Compound  Symmetry  Theory  Result  experiment
CdSn2As2  R-3m, #166  r2SCANh  formation enthalpy -0.1 eV atom⁻¹  -
RuGa3  P4_2/mnm, #136  the study of doping limits (r2SCAN+rVV10, against HSE06's band edges)  Fermi-level limit for hole doping, measured upward from the top of the valence band -0.02 eV; upper limit of the Fermi level under n-type doping, measured down from the CBM -0.54 eV  -
anti-Ruddlesden–Popper Ca4As2O  I4/mmm, #139  r2SCAN+rVV10  mean atomic volume 22 Å^3/atom  -
Si2ON2  Cmc21  HSE06, of the electrons alone, at long wavelengths  refr. index 1.769; birefringence 0.102  refractive index 1.855 (sinoite, at 589 nm, greatest principal value)